Calculated properties

[HSE06 + one-dimensional multiphonon theory] wurtzite GaN, vacancy–P complex (VN–PN), total magnetic moment 1 μB for q = 0 and 0 μB for q = -1 (remark: depends on where the coupling is taken; such values missed their lab check badly, and real capture can be far faster): σn(T = 300 K) for direct multiphonon capture of an electron at a defect of charge 0 = 2.1e-16 cm², σn(T = 150 K) for direct multiphonon capture of an electron at a defect of charge 0 = 2.2e-16 cm², σn(T = 450 K) for direct multiphonon capture of an electron at a defect of charge 0 = 2e-16 cm², direct multiphonon electron capture coefficient at 300 K for the defect in charge state 0 = 5.6e-09 cm³/s, activation energy of the electron capture cross-section near 300 K, charge state 0 = 0.00 eV
[r2SCAN] HfN in No. 225, In diffusing by the vacancy mechanism, substitutional on the Hf site, paired with V_Hf (remark: this method missed its lab check): activation energy of diffusion at a fixed vacancy concentration = 4.52 eV
[rev-vdW-DF2] SiH2I2* → SiH2I* + I* on a CoSi(100) slab (Co/Si-terminated) with a preadsorbed EtCp coverage of 1.9 nm⁻², 1.56 nm² surface supercell (remark: this method missed its lab check on clean surfaces' barriers; the barrier may be too low, as DFT didn't follow the whole path; the clean surface's cell may differ in width): change in apparent activation energy relative to the clean surface, both measured from the gas phase = 0.78 eV
[HSE06] ordered Mg0.5Zn0.5Se in No. 115, F-for-Se substitution (FSe), ordered alloy, chemical potentials referenced to the elemental phases (remark: not checked against measurements): formation energy ΔEf with the Fermi level at the center of the bandgap = -2.40 eV, preferred defect charge q with the electron chemical potential at mid-gap = 1 e, formation energy E_f of the defect with charge +1 for a Fermi level at the top of the valence band = -3.87 eV, formation energy E_f of the defect with charge -1 for a Fermi level at the top of the valence band = 1.17 eV
[TASK] near-interface O vacancy in SiO2/Ge(001), site with 1 Ge and 1 Si neighbors in amorphous SiO2, 0.7 Å away from interface 2 (remark: one site in one model; shallow levels aren't counted): equilibrium charge state for any Fermi level position in the Ge gap = 0.00 e
[PBEsol ΔSCF on r2SCAN+rVV10 geometries] clean Mo(110) surface, surface Mo atom (bonded to H and 10 Mo, and to C of the adsorbate; level with the adsorbate-free surface's top heavy atom; one of 3 alike) beside intact adsorbed Hf(MeCp)2Me(OMe), adsorbed at an areal density of 0.65/nm² (remark: its lab check passed, but had no case like this; partly dissociated, with a bond stretched by over 18%; at best metastable, as a reacted form is lower): binding energy of the Mo 3d5/2 photoemission line (zero at the Fermi level, calibrated using one measured line) = 227.66 eV, Mo 3d5/2 core-level shift with respect to the substrate line = -0.23 eV
[PBEsol] ZrAl3 in No. 139, D0₂₃ structure, uniaxial tension along [110], all other stresses relaxed (remark: the same calculation in r2SCAN missed its lab check): theoretical tensile strength, taken at the first true-stress peak = 17.5 GPa
[r2SCAN+rVV10] amorphous As2Se3, reaction As-Se + NH3 → As-NH2 + H-Se of one molecule with one As-Se bond, at one 2.46 Å bond picked for a low transition state, with the attacked As bonded to 3 Se, and the leaving Se to 2 As at an angle of 91° to the bond (remark: this method missed its lab check on reaction energies; a learned potential made the glass): overall reaction energy from the free gas molecule and guest-free glass to the product (negative if downhill) = 0.42 eV